Computed values

| crystal | space group | system | functional | remark | result |
|---|---|---|---|---|---|
| cubic yttrium(III) oxide | Ia-3, no. 206 | Si dopant on an Y site complexed with an Y vacancy defect (Si$_{\mathrm{Y}}$–Vac$_{\mathrm{Y}}$), charge -1, spin 1/2, on the Y site with 6 O at a mean 2.28 Å and the Y site with 6 O at a mean 2.28 Å, about C1 symmetry, nucleus: Y with 6 O at 2.19 to 2.53 Å, 2.19 Å from the atom with the most spin | DD-PBE0 on HSE06 geometries | this charge is never the stable one | spin-up minus spin-down electron count in the atom's Voronoi cell -0.012 electrons |
| an O vacancy near the interface of amorphous La2O3 on amorphous HfO2 | - | 0.5 Å into the amorphous La2O3 from interface 1, total charge +2, reaction: among the atoms of H in the O vacancy + H on a nearby anion, a step that breaks La-O, La-O, La-O, La-O, La-H, Hf-O, Hf-H and O-H and forms La-H, La-O, La-O, La-O, La-H, La-H, O-H, Hf-O and Hf-H | r2SCAN + harmonic transition-state theory | one path at one site in one model; a more direct path may be much lower; may include a change elsewhere in the stack; the reactants have a lower arrangement; only H's modes are counted; no tunnelling; not checked against measurements | forward H/D kinetic isotope effect at 125 °C 2.6; forward H/D kinetic isotope effect at 400 °C 1.9 |
| rutile SnO2 | P42/mnm | Zn on Sn's site next to interstitial H, charge 0, spin 1/2, about C1 symmetry, nucleus: O with 2 Sn at 2.15 to 2.16 Å and 1 Zn at 2.35 Å, with the most spin | HSE06 | - | smallest-magnitude principal value of the ¹⁷O hyperfine tensor 82.1 MHz; ¹⁷O HFC principal value A$_{ii}$ (second largest in magnitude) 84.5 MHz; ¹⁷O principal hyperfine coupling constant (largest in magnitude) -318 MHz; core-polarisation term of the isotropic ¹⁷O HFCC 115 MHz |
| niobium monoarsenide | I4$_{1}$md, no. 109 | free-standing 2.95 nm thick (001) film, asymmetric slab of 20 atomic layers, ordered O adlayer (8.3 atoms/nm²) on the Nb-terminated top surface, 300 K, transport along the higher-conductivity in-plane <100> direction | RPBE on rescaled r2SCAN geometries | not checked against measurements | ballistic conductance per unit width 6.49 G₀/nm; conductance per unit cross-section in the ballistic limit 0.169 ×10¹⁵ S/m²; Sharvin conductance per unit area relative to the bulk value 3.17; CRTA conductivity divided by the bulk value at identical τ 2.71; ballistic conductance normalised by that of the bare film for the same transport direction 0.900 |
| fcc Au, Σ3 (111)[1-10] symmetric tilt GB | - | strained perpendicular to the boundary plane at 0 K, in-plane lattice constants frozen, 12-site cell, smallest lateral dimension 2.9 Å, interboundary distance 14 Å | RPBE | not checked against measurements; too small to tell from the scatter between runs | change of theoretical tensile strength versus perfect crystal, same pulling direction, smallest cell -2.0 % |
| gas-phase reaction TaHI$_{4}$ + H$_{2}$ → TaH$_{2}$I$_{3}$ + HI | - | - | transition-state theory with Eckart tunneling on PBE0-D3(BJ)//ωB97X-D3(BJ) | the same calculation in ωB97M-V missed its lab check on rates | log10 of the high-pressure-limit rate constant (cm³ molecule⁻¹ s⁻¹) at 100 °C -28.8; log10 of the high-pressure-limit rate constant (cm³ molecule⁻¹ s⁻¹) at 200 °C -25.1; log10 of the high-pressure-limit rate constant (cm³ molecule⁻¹ s⁻¹) at 300 °C -22.7; log10 of the high-pressure-limit rate constant (cm³ molecule⁻¹ s⁻¹) at 400 °C -21.0 |
| amorphous form of Ga$_{2}$O$_{3}$ | - | Ga atom (bonded to 4 O; 3.93 Å from the defect) at an O vacancy with one H 2.6 Å away (charge -1; as H on metal; the missing O was bonded to 4 Ga; the metals nearest to the vacant site are Ga at 1.5 Å, Ga at 1.8 Å, Ga at 2.3 Å, Ga at 2.3 Å and Ga at 3.3 Å) | LAK on r2SCAN geometries | such values missed their lab check; a learned potential made the glass; metals trap two of the electrons; the sign means little, as η is near 1 | ⁷¹Ga C_Q -17.5 MHz |
| adsorbed NH$_{2}$ on Ir(111) with preadsorbed O at 9.7 atoms/nm² | - | surface cell area 1.03 nm² | RPBE//rev-vdW-DF2 | the same calculation in rev-vdW-DF2 missed its lab check on clean surfaces; the layer rearranges into a higher form than its reference, and a lower one may exist; the search may have missed a lower arrangement of the layer | reaction energy of formation from gaseous NH$_{3}$ and gaseous H$_{2}$ 1.01 eV; weakening of adsorption relative to the clean surface (positive if weaker) 0.93 eV |
| rutile titanium(IV) oxide | P4$_{2}$/mnm, no. 136 | F dopant on an O site complexed with a Mg dopant on a Ti site (F$_{\mathrm{O}}$–Mg$_{\mathrm{Ti}}$), charge 0, spin 1/2, about C1 symmetry, nucleus: O with 3 Ti at 1.92 to 2.05 Å, 2.77 Å from the atom with the most spin, mean of 2 alike | r2SCAN on HSE06 geometries | this charge is never the stable one; in a test radical the isotropic part was over 25% off the all-electron value | isotropic hyperfine parameter a for ¹⁷O -4.28 MHz; ¹⁷O anisotropic hfi parameter (A∥ − a)/2 -4.27 MHz |
| gaseous BMe3(PH3) | - | name: trimethyl(phosphine)boron | binary-encounter-Bethe (BEB) theory on G0W0 levels//ωB97X-D3(BJ) | not checked against measurements | Maxwellian EII rate coefficient at kT_e = 2 eV 4.2e-16 m³/s; Maxwellian EII rate coefficient at kT_e = 3 eV 3.6e-15 m³/s; Maxwellian EII rate coefficient at kT_e = 5 eV 2.4e-14 m³/s; Maxwellian EII rate coefficient at kT_e = 10 eV 1.3e-13 m³/s |
| tungsten monocarbide | P-6m2, no. 187 | dissolved Ge, chemical potentials bounded by the elemental phases or spontaneous vacancy formation, competing compounds not considered | r2SCAN | this method missed its lab check | equilibrium activation energy for diffusion by the W vacancy mechanism, relative to its most stable site (W-rich limit) 10.41 eV; W-rich equilibrium activation enthalpy of diffusion via V_C, with its most stable site as the zero of energy 5.83 eV; C-rich equilibrium activation enthalpy of diffusion via V_W, with its most stable site as the zero of energy 9.02 eV; equilibrium activation energy for diffusion by the C vacancy mechanism, relative to its most stable site (C-rich limit) 6.30 eV |
| Nb$_{4}$N$_{3}$ | I4/mmm, no. 139 | dissolved Pt, chemical potentials bounded by the elemental phases or spontaneous vacancy formation, competing compounds not considered | optB86b-vdW on r2SCAN geometries | not checked against measurements | equilibrium activation energy for diffusion by the interstitial mechanism, relative to its most stable site (Nb-rich limit) 4.18 eV; equilibrium activation energy for diffusion by the interstitial mechanism, relative to its most stable site (N-rich limit) 6.19 eV |
| pentatitanium trisilicide | P6$_{3}$/mcm, no. 193 | N trapped at a vacancy of Si, N uptake from NH$_{3}$ with H$_{2}$ evolution, at a site bordered by 4 Ti, counting the cost of creating the vacancy by moving one Si to its elemental phase | PBEsol on rescaled r2SCAN geometries | not checked against measurements; a site further from the vacancy may bind it more | solution energy E$_{sol}$ excluding zero-point energy 2.30 eV; dissolution energy with r2SCAN zero-point correction 1.84 eV |
| an O vacancy near the interface of SiO2 on the polar faces of 4H-SiC | - | 3.1 Å into the amorphous SiO2 from interface 1, the Si face, (0001), of 4H-SiC against SiO2, total charge 0, reaction: Si-Si + NH3 → Si-NH2 + H-Si | HSE06 | one path at one site in one model; the bonds that change differ from those named; an end point may not be fully relaxed; the reactants have a lower arrangement; not checked against measurements | activation energy of the forward reaction 1.10 eV |
| perovskite BaTiO3 with 1 Bi for Ba and 1 Sc for Ti in 8 formula units | - | one quasi-random cell, stress-free, space group R3m, pseudocubic axes a ≤ b ≤ c | r2SCAN+rVV10 | this method missed its lab check; the cell is polar, so this may be a frozen ferroelectric's response | polar soft-mode frequency ω$_{SM}$ along a 49 cm-1; soft phonon frequency for polarization along b 49 cm-1; soft phonon frequency for polarization along c 49 cm-1; soft-mode fraction of the ionic dielectric constant along a 0.21; soft-mode share of the b-axis lattice permittivity 0.21; fractional soft-mode contribution to ε$_{ion}$ along c 0.21 |
| bare TiN(100) | - | one impact of a neutral 50 eV Ar atom, incident along the normal, on a line that passes 0.63 Å from N at the top and 1.49 Å from Ti 0.2 Å below the top, slab at 0 K, at the moment of the greatest force on the projectile | RPBE on r2SCAN geometries | not checked against measurements; one trajectory, not a mean | potential energy relative to the slab at rest and the projectile at infinity 23.28 eV |